Computed values

crystal, symmetry, method, remark, net moment with spins free to turn [μB per formula unit]
DyMnO3, P63cm, "r2SCAN, by a search for non-collinear orders", 4f moments left out, 0.00